{"compound": "ordered Ga0.5Al0.5Sb(110) slab", "space_group": "I-42d", "system": "8.7 Å film", "method": "HSE06", "ionisation energy [eV]": 5.1}
{"compound": "PdAsS", "space_group": "P213", "system": "(001) surface, 11.8 Å film", "method": "PBEsol", "ionisation energy [eV]": 5.0}